Simulation summary

trigonal As1 In1 O6 Si1 [#149]
functional: HSE
calculated Eg^dir: 4.93 eV
calculated E_gap with SO coupling: 4.72 eV
ρ: 5.85 g/cm^3
formation energy ΔEcp relative to the most competing phases: 35 meV per atom

Zn3BeSe4 [P-43m]
functional: HSE
calculated Eg^dir: 2.99 eV

In2TeO6 [P312]
functional: HSE
calculated Eg^dir: 2.88 eV
ρ: 6.80 g/cm^3
formation energy ΔEcp relative to the most competing phases: 91 meV per atom

α-sodium aluminum dioxide
functional: HSE
calculated Eg^dir: 6.86 eV

tetragonal Ag4 As1 I1 Te4 [#82], NM calculation
functional: r²SCAN
calculated Eg^dir: 0.13 eV

rhombohedral COS (carbonyl sulphide) [#160]
functional: HSE06+D3
calculated Eg^dir: 6.25 eV
ρ: 1.54 g/cm^3
formation energy ΔEcp relative to the most competing phases: 197 meV per atom

Li6C3Br2 [P21/c]
functional: HSE
calculated Eg^dir: 3.19 eV
ρ: 2.55 g/cm^3
formation energy ΔEcp relative to the most competing phases: 81 meV per atom

rhombohedral Li1 O3 Pa1 [#161]
functional: HSE
calculated Eg^dir: 5.25 eV

SnSi [F-43m]
functional: HSE
calculated Eg^dir: 1.29 eV

K2ThCl6 [Pbcn]
functional: HSE
calculated Eg^dir: 5.33 eV

orthorhombic Cd5 Ga2 S5 Sb2 [#44]
functional: HSE
calculated Eg^dir: 1.22 eV
calculated E_gap with SO coupling: 1.18 eV

rhombohedral Mg1 O6 Sr2 Te1 [#148]
functional: HSE
calculated Eg^dir: 4.64 eV

SrGa2O4 [P21]
functional: HSE
calculated Eg^dir: 4.81 eV

CuHfO3 [P21/c]
functional: r²SCAN+U
calculated Eg^dir: 1.52 eV
calculated E_gap with SO coupling: 1.51 eV

orthorhombic Cu2 Se3 Ti1 [#21]
functional: HSE
calculated Eg^dir: 1.52 eV

orthorhombic Br2 Cl1 Sc1 [#71]
functional: r²SCAN+rVV10
calculated Eg^dir: 2.84 eV